First-principles data

Compound  Functional  Remark  Result
CuGaSe2, doped with 10^19 cm⁻³ P, grown at 850 °C with anion share 1 and copper share 1 and 10^0 bar of hydrogen  VASP (PBEsol with hybrid band edges)  -  acceptor level 0.0408 eV; log10 of the compensating charge per cm³ 20.38; supersaturation -0.197 eV
crystal of GaN with magnesium doping of 10^15.2 per cm³, thermally annealed at 800 °C following 800 °C growth at anion share 1 under hydrogen at 10^0 bar  VASP (PBEsol with hybrid band edges)  hydrogen from H2 or its compound with the anion, whichever gives it the lower chemical potential  acceptor level 0.529 eV
crystal of ZnO with lithium doping of 10^18 per cm³, thermally annealed at 600 °C following 800 °C growth at anion share 0.8 under hydrogen at 10^0 bar  HSE (33% exact exchange) with charged-cell correction  hydrogen from H2 or its compound with the anion, whichever gives it the lower chemical potential  acceptor level 0.499 eV
crystal of Cu₂O with sodium doping of 10^19.6 per cm³, thermally annealed at 550 °C following 1100 °C growth at anion share 1 under hydrogen at 10^−0.5 bar  HSE06 with PBEsol spin-orbit and vibrational shifts  hydrogen from H2 or its compound with the anion, whichever gives it the lower chemical potential  acceptor level 0.145 eV